Computed values

Compound  Case  Theory  Remark  Rh-C separation at the saddle point for the dissociating bond [Å]  C-O separation at the saddle point for the nascent bond [Å]  TS imaginary mode frequency with a frozen slab (absolute value) [cm⁻¹]  Total net Bader charge of the adsorbed species in the TS geometry [e]  Zero-point energy contribution to the forward activation barrier [eV]
reaction Rh(chd)* + O* → Rh* + cyclo[CH(O)CH2CH2CHCHCH]* on Rh(111)  chd: 1,3-cyclohexadiene  rev-vdW-DF2  the saddle is only one stage's, and another may be higher; DFT didn't follow the whole path  2.05  1.86  385  -0.50  -0.07